DFT results

Calculations on Cu15Al16RhTe16S16 (P1) with B3LYP (remark: the magnetic order is undecided) yield a magnetic moment of 0.03 μB/atom.
With TASK, we obtain for CaAl3C2N (P63/mmc) a calculated excess of the least direct gap over the band gap in TASK of 0.86 eV.
With r2SCAN, we obtain for the (11-29) surface of Mg3HfSn4I18 (P3) a surface energy of 0.09 J/m2.
Calculations on Fe3Al2Si3 (P-1) (temperature: 300, doping: 20) with a constant relaxation time in r²SCAN yield a Seebeck coefficient with 10²⁰ electrons per cm³ at 300 K from the bands alone of -330 μV/K and a Seebeck coefficient with 10²⁰ holes per cm³ at 300 K from the bands alone of 161 μV/K.
Calculations on Sn3GeO8 (P-421m) with the study of doping limits (r²SCAN, against HSE06's band edges) yield a n-type doping limit below the conduction-band bottom of -2.09 eV.
With r2SCAN, we obtain for the (10-2) surface of Na2S2O7 (P-1) a surface energy of 0.29 J/m2.
With r²SCAN+rVV10, we obtain for In3Al3SiS8 (P4222) a shear modulus of 22 GPa and a Young's modulus of 53 GPa.
Calculations on the (01-14) surface of CdIn2As2Te (P3m1) with r²SCAN+rVV10 yield a surface energy of 0.56 J/m2.
Calculations on Ce2Ta4C5 (C2/m) with r2SCAN yield a shear modulus of 140 GPa and a Young's modulus of 344 GPa.
Calculations on Li2MgSiC2 (I-42d) with r2SCAN yield a magnetic moment of 0.00 μB/atom.
Calculations on ScSbO4 (P21/c) with r²SCAN+rVV10 yield a density of 5.44 g/cm³, an energy above competing phases of -80 meV/atom and a cohesive energy of 5.69 eV/atom.
With r2SCAN, we obtain for Ca2DyNbO6 (Pc) an electronic permittivity of 4.16, a lowest optical vibration at Γ of 57 cm⁻¹ and a highest vibration at Γ, with the longitudinal shift of 740 cm⁻¹.
With r2SCAN, we obtain for the (11-24) surface of BaCuGe (P63/mmc) a work function of 2.95 eV.
With r2SCAN, we obtain for Pb2Y2O7 (Fd-3m) (element: O) an energy of a vacancy of O in a face of 0.08 eV.
With r2SCAN, we obtain for ScHf2N (R-3m) a bulk modulus of 136 GPa.
With r2SCAN, we obtain for Ru3Nb5O16 (P1) a shear modulus of 83 GPa and a Young's modulus of 218 GPa.
In the lab, In2Se3 (P63/mmc) shows a density of 5.67 g/cm³. In the lab, In2Se3 (phase not stated) shows a cohesive energy of 3.05 eV per atom (heats of formation). With r²SCAN+rVV10, we obtain for In2Se3 (Cm) a density of 5.65 g/cm³, an energy above competing phases of 29 meV/atom and a cohesive energy of 3.32 eV/atom.
With r²SCAN+rVV10, we obtain for Cu9Mg2GaSn4Te16 (P-42m) a density of 5.78 g/cm³, an energy above competing phases of 37 meV/atom, a cohesive energy of 3.31 eV/atom and a states at Fermi level of 0.24 per eV per atom.
With r2SCAN, we obtain for HfTi2AlC2 (P63/mmc) a density of 6.61 g/cm³, a cohesive energy of 6.64 eV/atom and a states at Fermi level of 0.264 per eV per atom.
With r²SCAN+rVV10, we obtain for the (10-10) surface of K2Sc6Te9 (P-3m1) an ionization potential of 4.11 eV.
With r2SCAN, we obtain for the (001) surface of Y2Sc3O7 (C2/m) a surface energy of 1.49 J/m2.
Calculations on LaSb3S6 (P21/c) with HSEsol yield a formation energy of -0.82 eV/atom.
With r²SCAN+rVV10, we obtain for K2HgSe (Fm-3m) a volume of 30.3 Å³/atom.
Calculations on the (101) surface of RhIrSb (Pnma) with r2SCAN (remark: perhaps lowered by a distortion) yield a surface energy of 1.10 J/m2.